Hg3Cd4Te6I2 in Cm, (110) surface plane by r2SCAN+rVV10 → surface energy per unit area 0.2 J/m2
ZrFeCo4Al2 in I41/amd, (102) surface plane by r2SCAN meta-GGA → vacuum work function 4.3 eV
SrInSbO5 in Fddd, spin polarization neglected by r2SCAN meta-GGA → volume per atom 13 Å^3/atom
CrMnFeC in Pna21, (012) surface plane by r2SCAN meta-GGA → surface energy per unit area 2.1 J/m2
Cs2ScInF6 in Fm-3m by r2SCAN meta-GGA → bulk modulus B0 38 GPa
VMoF8 in P-1 by r2SCAN+U+rVV10 → ρ 3.53 g/cm³, formation energy with respect to competing phases 8 meV per atom
ZnGa2SiN4 in Pna21 by r2SCAN meta-GGA → theoretical band-gap energy 2.9 eV
Ag2MnCO2F6 in C2/m by r2SCAN meta-GGA (remark: the magnetic order is undecided) → maximum on-site magnetic moment 2.49 μB, saturation magnetization 0.22 T, FM stabilisation energy against the most favourable competing order 0.0 meV per magnetic atom
Ta4MoC4 in P4/nmm by r2SCAN meta-GGA → ρ 13.71 g/cm³, cohesive energy per atom 8.17 eV per atom, total density of states (TDOS) at EF 0.437 per eV per atom
Mg2BeO3 in Pm by r2SCAN meta-GGA → net spin moment 0.0 μB/atom
Zn3N2 in P63/mmc by r2SCAN meta-GGA → volume per atom 12 Å^3/atom
W2Ge in P4/mmm by r2SCAN meta-GGA → ρ 15.79 g/cm³, formation energy with respect to competing phases 90 meV per atom, cohesive energy per atom 6.51 eV per atom, total density of states (TDOS) at EF 0.31 per eV per atom
MoSi2O6 in C2/m by r2SCAN+rVV10 → net spin moment 0.0 μB/atom
MnFe in Imma by r2SCAN meta-GGA → volume per atom 13 Å^3/atom
Ti4CoC4 in P4/nmm by DFT (PBEsol) (remark: the magnetic order is undecided) → net spin moment 0.2 μB/atom
W3Ge in P4/nmm by r2SCAN meta-GGA → ρ 16.68 g/cm³, cohesive energy per atom 6.89 eV per atom, total density of states (TDOS) at EF 0.20 per eV per atom
V4CP2 in P-62m, (21-31) surface plane by r2SCAN meta-GGA → surface energy per unit area 2.1 J/m2
Mn2MoO6 in Pbcn by r2SCAN+U → maximum on-site magnetic moment 4.05 μB, saturation magnetization 0.98 T, FM stabilisation energy against the most favourable competing order 3 meV per magnetic atom
BaYGe2 in Pmmn by r2SCAN meta-GGA → volume per atom 28 Å^3/atom
La4NiMn3O12 in P-1, transition: Curie by r2SCAN+U linear response → mean-field Curie temperature from linear-response theory 593 K, linear-response Curie–Weiss temperature ΘCW 592 K, linear-response magnon bandwidth W 186 meV, spin wave stiffness coefficient calculated by the linear-response method 190 meV Å²
Mn7F12 in R-3 by HSE06 hybrid DFT → theoretical band-gap energy 2.7 eV
MnRu2Se5 in R3m by r2SCAN+rVV10 → ρ 6.39 g/cm³, formation energy with respect to competing phases 310 meV per atom, cohesive energy per atom 4.13 eV per atom
Al2TiS4 in P-4m2 by r2SCAN+rVV10 → volume per atom 18 Å^3/atom
Sc4Pt7Ge6 in Im-3m by r2SCAN meta-GGA → ρ 11.59 g/cm³, formation energy with respect to competing phases 29 meV per atom, cohesive energy per atom 5.59 eV per atom, total density of states (TDOS) at EF 0.44 per eV per atom